Calculated properties

* the gas-phase oxidative addition Pt(CH2CHCH2)2 + CH4 → PtH(CH2CHCH2)2(CH3): ωB97X-D3(BJ) net charge on the Pt atom in reactant 1 by Hirshfeld partitioning 0.27 e, internuclear distance of the reacting C–H bond in the second reactant 1.10 Å, Mayer bond order in reactant 2 of the C–H bond involved in the reaction 1.00, Hirshfeld charge on C in the second reactant -0.17 e